We ran rev-vdW-DF2 on an adsorbed Rh atom on O-covered Rh(111) (O coverage 11.9 nm⁻²) (1.01 nm² cell) and found that its minimum Rh-Rh bond length between adsorbate and surface is 2.42 Å.